DFT results

With r2SCAN, we obtain for an O atom (neighbours Ga at 1.91 Å (which has 3 O), In at 2.10 Å (5 O), In at 2.20 Å (5 O); 3.1 Å from the defect) at an O vacancy with one H 2.0 Å away (charge -1; as H on metal; the missing O was bonded to 1 In, 1 Ga and 1 Zn; the metals nearest to the vacant site are Zn at 1.6 Å, Ga at 1.7 Å, In at 2.3 Å, Zn at 3.4 Å and In at 3.4 Å) in amorphous In-Ga-Zn oxide (In:Ga:Zn = 5:1:6) (remark: not checked against measurements; a learned potential made the glass; it may ionize in a larger cell; metals trap two of the electrons, and in HSE06 such forms are almost never as stable as charge +1; without the cell's charged background, about 0.2 eV higher per unit of positive charge; with the core hole its sign may differ) an initial-state oxygen 1s core-electron binding energy minus its mean value in the film without defects of -0.52 eV and an initial-state contribution to the O 1s binding energy shift, referenced to the same atom with no defect present of -0.40 eV.
With r2SCAN, we obtain for an O atom (bonded to 2 In and 1 Ga; 2.92 Å from the defect) at interstitial H (charge -1; as a hydroxyl; nearest metals Ga at 2.4 Å, Ga at 2.5 Å, In at 2.6 Å, In at 2.9 Å and Ga at 3.3 Å) in amorphous oxide with a metal composition of In:Ga:Zn = 3:2:1 (remark: not checked against measurements; a learned potential made the glass; metals trap two of the electrons, and in HSE06 such forms are almost never as stable as charge +1; without the cell's charged background, about 0.2 eV higher per unit of positive charge; with the core hole its sign may differ) an initial-state oxygen 1s core-electron binding energy minus its mean value in the film without defects of -0.56 eV and an initial-state contribution to the O 1s binding energy shift, referenced to the same atom with no defect present of 0.20 eV.
Calculations on an O atom (bonded to 1 Ga and 3 Zn; 3.04 Å from the defect) at interstitial H (charge -1; as H on metal; nearest metals Zn at 1.7 Å, Zn at 1.9 Å, Zn at 2.0 Å, Zn at 3.1 Å and Zn at 3.4 Å) in amorphous oxide with a metal composition of In:Ga:Zn = 1:3:6 with r2SCAN (remark: not checked against measurements; a learned potential made the glass; usually not the lowest form at this charge; includes a lasting rearrangement of the glass; without the cell's charged background, about 0.2 eV higher per unit of positive charge; with the core hole its sign may differ) yield an initial-state oxygen 1s core-electron binding energy minus its mean value in the film without defects of 0.31 eV and an initial-state contribution to the O 1s binding energy shift, referenced to the same atom with no defect present of 0.24 eV.
Calculations on interstitial H (charge -1; with two electrons trapped on metals) in amorphous In-Zn-O with In:Zn = 5:1 with r2SCAN (remark: not checked against measurements; a learned potential made the glass; without the cell's charged background, about 0.2 eV higher per unit of positive charge; with the core hole its sign may differ; most sites may ionize in a larger cell; some sites aren't minima in HSE06; most sites include a lasting rearrangement of the glass; most sites are probably less stable than at charge +1) yield a defect-induced change in the average initial-state 1s binding energy of the same non-hydroxyl oxygen atoms within 4 Å of the defect (mean across 29 sites) of -0.03 eV, an initial-state O 1s core-level shift (CLS) in binding energy, averaged over non-OH O within a 4 Å radius of the defect versus the same atoms in the pristine host, lowest among 29 defect sites of -0.16 eV and an initial-state O 1s binding energy shift (averaged over non-hydroxyl O within 4 Å of the defect, relative to the same atoms in the defect-free structure, maximum of 29 sites) of 0.28 eV.
Calculations on an O atom (bonded to 2 Ga and 1 Zn; 2.56 Å from the defect) at an O vacancy holding one H (charge -1; as H on metal; the missing O was bonded to 3 Ga; nearest metals Ga at 1.9 Å, Ga at 2.0 Å, Ga at 2.5 Å, Ga at 2.9 Å and Zn at 3.0 Å) in amorphous Ga-Zn oxide (Ga:Zn = 5:1) with r2SCAN (remark: not checked against measurements; a learned potential made the glass; metals trap two of the electrons; includes a lasting rearrangement of the glass; without the cell's charged background, about 0.2 eV higher per unit of positive charge; with the core hole its sign may differ) yield an initial-state oxygen 1s core-electron binding energy minus its mean value in the film without defects of -0.42 eV and an initial-state contribution to the O 1s binding energy shift, referenced to the same atom with no defect present of -0.14 eV.
With r2SCAN, we obtain for an O atom (bonded to 2 In and 2 Zn; 3.18 Å from the defect) at interstitial H (charge +1; as a hydroxyl; nearest metals Zn at 2.4 Å, Zn at 2.4 Å, Zn at 2.6 Å, In at 2.6 Å and In at 2.9 Å) in amorphous In-Zn oxide (In:Zn = 1:3) (remark: not checked against measurements; a learned potential made the glass; without the cell's charged background, about 0.2 eV higher per unit of positive charge; with the core hole its sign may differ) an initial-state oxygen 1s core-electron binding energy minus its mean value in the film without defects of 0.16 eV and an initial-state contribution to the O 1s binding energy shift, referenced to the same atom with no defect present of 0.20 eV.
Calculations on an O atom (bonded to 1 In, 1 Ga and 1 Zn; 3.60 Å from the defect) at interstitial H (charge +1; as a hydroxyl; nearest metals Zn at 2.3 Å, In at 2.6 Å, Ga at 2.8 Å, Zn at 2.9 Å and Ga at 2.9 Å) in amorphous oxide with a metal composition of In:Ga:Zn = 1:3:2 with r2SCAN (remark: not checked against measurements; a learned potential made the glass; includes a lasting rearrangement of the glass; without the cell's charged background, about 0.2 eV higher per unit of positive charge; with the core hole its sign may differ) yield an initial-state oxygen 1s core-electron binding energy minus its mean value in the film without defects of -0.36 eV and an initial-state contribution to the O 1s binding energy shift, referenced to the same atom with no defect present of -0.17 eV.
With r2SCAN, we obtain for an O atom (bonded to 1 In and 3 Ga; 2.94 Å from the defect) at an O vacancy (charge 0; the missing O was bonded to 1 In and 2 Ga; nearest metals Ga at 1.8 Å, In at 1.8 Å, Ga at 2.6 Å, Ga at 3.3 Å and Ga at 3.3 Å) in amorphous oxide with a metal composition of In:Ga:Zn = 1:4:1 (remark: not checked against measurements; a learned potential made the glass; with the core hole its sign may differ) an initial-state oxygen 1s core-electron binding energy minus its mean value in the film without defects of 0.00 eV and an initial-state contribution to the O 1s binding energy shift, referenced to the same atom with no defect present of 0.02 eV.
Calculations on an O atom (bonded to 4 In; 2.63 Å from the defect) at an O vacancy (charge 0; the missing O was bonded to 2 In and 2 Zn; nearest metals Zn at 1.7 Å, In at 2.1 Å, In at 2.1 Å, Zn at 2.7 Å and Zn at 3.3 Å) in amorphous In-Zn-O with In:Zn = 1:2 with r2SCAN (remark: not checked against measurements; a learned potential made the glass; it may ionize in a larger cell; with the core hole its sign may differ) yield an initial-state oxygen 1s core-electron binding energy minus its mean value in the film without defects of 0.11 eV and an initial-state contribution to the O 1s binding energy shift, referenced to the same atom with no defect present of 0.20 eV.
With r2SCAN, we obtain for an O atom (bonded to 2 In and 2 Zn; 3.77 Å from the defect) at an O vacancy (charge +2; the missing O was bonded to 1 In and 3 Zn; nearest metals Zn at 2.2 Å, In at 2.2 Å, Zn at 2.3 Å, Zn at 2.3 Å and In at 2.8 Å) in amorphous oxide with a metal composition of In:Ga:Zn = 5:1:3 (remark: not checked against measurements; a learned potential made the glass; without the cell's charged background, about 0.2 eV higher per unit of positive charge; with the core hole its sign may differ) an initial-state oxygen 1s core-electron binding energy minus its mean value in the film without defects of 0.03 eV and an initial-state contribution to the O 1s binding energy shift, referenced to the same atom with no defect present of 0.10 eV.
With r2SCAN, we obtain for an O atom (bonded to 1 Ga and 2 Zn; 3.24 Å from the defect) at an O vacancy (charge 0; the missing O was bonded to 2 Ga and 1 Zn; nearest metals Ga at 1.5 Å, Ga at 1.7 Å, Zn at 2.6 Å, Zn at 3.2 Å and Ga at 3.6 Å) in amorphous Ga-Zn-O with Ga:Zn = 2:1 (remark: not checked against measurements; a learned potential made the glass; with the core hole its sign may differ) an initial-state oxygen 1s core-electron binding energy minus its mean value in the film without defects of -0.23 eV and an initial-state contribution to the O 1s binding energy shift, referenced to the same atom with no defect present of 0.20 eV.
With r2SCAN, we obtain for an O atom (bonded to 1 In and 2 Ga; 2.71 Å from the defect) at interstitial H (charge +1; as a hydroxyl; nearest metals Ga at 2.4 Å, Ga at 2.5 Å, Ga at 2.9 Å, Ga at 2.9 Å and In at 3.4 Å) in amorphous oxide with a metal composition of In:Ga:Zn = 2:3:1 (remark: not checked against measurements; a learned potential made the glass; without the cell's charged background, about 0.2 eV higher per unit of positive charge; with the core hole its sign may differ) an initial-state oxygen 1s core-electron binding energy minus its mean value in the film without defects of 0.11 eV and an initial-state contribution to the O 1s binding energy shift, referenced to the same atom with no defect present of 0.21 eV.